Simulation summary

1. Al diffusion along the Σ5 (001) twist grain boundary in fcc Ir: PBEsol (remark: the same calculation in r2SCAN missed its lab check) Al–V pair migration energy along [310] (Ir sites) 1.15 eV, Al–V pair migration energy along [$\bar{1}$30] (Ir sites) 1.17 eV, migration energy of the Al interstitial or interstitialcy along [310] 1.29 eV, migration energy of the Al interstitial or interstitialcy along [$\bar{1}$30] 1.26 eV